Computed values

r²SCAN predicts that an extra Fe atom in organosilicate glass (SiCOH) with one methyl group to each Si (charge +2, mean over cells' lowest sites) (remark: this method missed its lab check; the glass is a bond-switching model) has a distance from Fe to its nearest neighbor of 2.04 Å.

r²SCAN gives In-site Fe in the core of the 90° In-core Shockley partial in indium(III) phosphide (InP) (space group F-43m) (Burgers vector 1/6⟨112⟩, line along ⟨110⟩, glide plane (111), core structure: glide set, with the double-period reconstruction, one defect per 16.7 Å of line) a nearest-neighbor distance of Fe in bulk, q = -1 of 2.38 Å, a Löwdin partial charge of Fe in the bulk for the -1 charge state of 0.98 e and a local magnetic moment of Fe in the bulk host, charge state -1 (Hirshfeld partitioning) of 3.34 μB.

r²SCAN gives an added Fe atom in organosilicate glass (SiCOH), methyl-to-silicon ratio 2:3 (charge +2 e, most stable site in each amorphous cell, cell-averaged) (remark: this method missed its lab check; the glass is a bond-switching model) a distance from Fe to its nearest neighbor of 2.04 Å.